Simulation summary

Task: estimate the HSE06 result for Mn at the Ni position (site 2 of 3) in Y2Ni4GeSb3 (#21) (substituted fraction x = 1/12).
Answer: average DOS within approximately ±0.4 eV of the Fermi level 0.331 states/eV per atom, spin polarisation of the electronic states near the Fermi level -0.82 %, M_tot per cell 4.617 Bohr magnetons and maximum local spin moment 4.217 Bohr magnetons

Q: What does r2SCAN give for Tl substituting for Pb in Pb2TaRuO6 (R-3) (1 in 6)?
A: The average DOS within approximately ±0.4 eV of the Fermi level is 0.269 states/eV per atom, the spin polarisation of the electronic states near the Fermi level is -93.68 %, the M_tot per cell is 4 Bohr magnetons and the maximum local spin moment is 0.927 Bohr magnetons.

Task: estimate the optB88-vdW result for Ga at the Sb position (site 3 of 3) in La4Ni3Sb8 (#42) (substituted fraction x = 1/16).
Answer: average DOS within approximately ±0.4 eV of the Fermi level 0.538 states/eV per atom

Task: estimate the HSE06 result for Ag6Zn6Sn (#12).
Answer: average DOS within approximately ±0.4 eV of the Fermi level 0.222 states/eV per atom